unsupported (1̄11) nanosheet comprising 6 cationic layers of m-ZrO₂ (P21/c), 2 H₂O adsorbed per face, 2 Al for Zr and 1 O vacancy per 44 Å² cell, dopants in the outermost cation layer
functional: r2SCAN on r2SCAN+rVV10 geometries
remark: not checked against measurements; includes a lasting rearrangement of the host; sensitive to the arrangement of H
change on doping in the vacuum-level step (face near the dopants minus far face): -0.73 eV

t-ZrO₂ (101) slab in vacuum (P42/nmc, 6 cation layers), indexed on a 3.6 × 3.6 × 5.2 Å cell, with 2 H2O taken up on each face, doped with 1 Si for Zr per 45 Å² cell, dopants in the second cation layer
functional: r2SCAN on r2SCAN+rVV10 geometries
remark: not checked against measurements; sensitive to the arrangement of H
change on doping in the vacuum-level step (face near the dopants minus far face): 0.30 eV

free-standing wurtzite (P6_3mc) GaN(0001) slab with 7 cation layers, p(2×2), +P face capped with 3 OH⁻ and −P face with 3 H⁺, 1 Sc on Ga sites per 35 Å², dopants in the central layers
functional: r2SCAN+rVV10
remark: not checked against measurements; sensitive to the arrangement of H; its sign can depend on which middle layer the dopants took
change on doping in the vacuum-level step (polarization's positive face minus polarization's negative face): -0.02 eV

t-Hf₀.₅Zr₀.₅O₂ (101) slab in vacuum (P42/nmc, 6 cation layers), indexed on a 3.6 × 3.6 × 5.2 Å cell, Hf and Zr in alternate planes, with 2 H2O taken up on each face, doped with 2 Y for Hf and 1 O vacancy per 45 Å² cell, dopants in the outermost cation layer at the face with the higher vacuum level before doping
functional: PBEsol on r2SCAN+rVV10 geometries
remark: not checked against measurements; sensitive to the arrangement of H
change on doping in the vacuum-level step (face with the higher vacuum level before doping minus face with the lower vacuum level before doping): -1.52 eV

t-ZrO₂ (101) slab in vacuum (P42/nmc, 6 cation layers), indexed on a 3.6 × 3.6 × 5.2 Å cell, with 2 H2O taken up on each face, doped with 2 Y for Zr and 1 O vacancy per 45 Å² cell, dopants in the outermost cation layer
functional: PBEsol on r2SCAN+rVV10 geometries
remark: not checked against measurements; sensitive to the arrangement of H
change on doping in the vacuum-level step (face near the dopants minus far face): -1.12 eV